First-principles data

Within r2SCAN meta-GGA, orthorhombic NbTa2W3 (Cmmm, orthorhombic) ((001) plane strained biaxially by -2%) is found to have a calculated band gap of 0.00 eV.

Within GW (G0W0 from PBE), BaTiO3 (Amm2) (-1.2% biaxial strain in the (001) plane) is found to have a calculated band gap of 3.70 eV. Measurements on unstrained BaTiO3 (tetragonal, P4mm) find a band gap of 3.3 eV.

Within r2SCAN meta-GGA, trigonal Cu4Ga3InO8 (P-3m1, trigonal) (+2.25% [11-20]/[0001] shear strain) is found to have a calculated band gap of 0.89 eV.

Within DFT (PBEsol), orthorhombic CO6Si2 (C222, orthorhombic) is found to have a calculated band gap of 5.79 eV.

Within AM05, HgMnS2 (Cm) (on the lattice of CdMnS2) is found to have a calculated band gap of 0.79 eV.

cubic Cs2NbO6Ta (Fm-3m, cubic) was studied in GW (G0W0 from PBE), where its calculated band gap equals 2.27 eV.

Cu3Pd3Sb2 (I-4m2) (on the lattice of Pt3Pd3Sb2) was studied in DFT (PBE), where its calculated band gap equals 0.00 eV.

rhombohedral GaInO6Sc2 (R3, rhombohedral) was studied in HSE06+D3(BJ)-ATM, where its calculated band gap equals 5.44 eV.

Within PBE0@PBE, monoclinic ordered Sn0.75Ge0.25O (C2/m, monoclinic) (at 3 GPa) is found to have a calculated band gap of 2.82 eV.

trigonal SnO2 (tin(IV) oxide) (P3_121, trigonal) (at 5 GPa) was studied in PBEsol0, where its calculated band gap equals 3.58 eV. As measured, SnO2 (rutile, P42/mnm) at ambient pressure has a band gap of 3.5 eV.

Within r2SCAN meta-GGA, trigonal GaGeHSr (P3m1, trigonal) is found to have a calculated band gap of 0.91 eV.

monoclinic C4MoTaZr2 (C2/m, monoclinic) ((100) plane strained biaxially by -1.5%) was studied in RPBE, where its calculated band gap equals 0.00 eV.

Within DFT (PBE), rhombohedral PbSnTe2 (R-3m, rhombohedral) is found to have a calculated band gap of 0.40 eV.

CoPtCu2 (Cmmm) was studied in r2SCAN meta-GGA, where its calculated band gap equals 0.00 eV.

Within HSE06@PBE, rhombohedral AlIn2O6Y (R3, rhombohedral) is found to have a calculated band gap of 3.88 eV.

Within r2SCAN meta-GGA, TiWAl4 (Amm2) is found to have a calculated band gap of 0.00 eV.

GeSiN2O (Cc) (+0.5% biaxial strain in the (001) plane) was studied in HSE06@PBE, where its calculated band gap equals 5.34 eV.

cubic ordered Al0.25Ga0.75P (P-43m, cubic) (ε_biax = +3% in the (001) plane, all other strains zero) was studied in DFT (PBEsol), where its calculated band gap equals 1.32 eV.

antifluorite dipotassium telluride was studied in GW (G0W0 from LDA), where its calculated band gap equals 3.49 eV.

Within PBE0@PBE, orthorhombic O4TeZr (Cmmm, orthorhombic) is found to have a calculated band gap of 2.76 eV.

cubic Ba2BiS6Ta (Fm-3m, cubic) (at 4 GPa) was studied in HSE06@PBE, where its calculated band gap equals 1.72 eV.

trigonal ordered HfS1.5Se0.5 (P3m1, trigonal) (at 4 GPa) was studied in HSEsol, where its calculated band gap equals 0.88 eV.

tetragonal Mn2Ni5Pt (P4/mmm, tetragonal) was studied in revPBE, where its calculated band gap equals 0.00 eV.

Within GLLB-SC, a 2D slab of PbSe (lead monoselenide) is found to have a calculated band gap of 2.23 eV.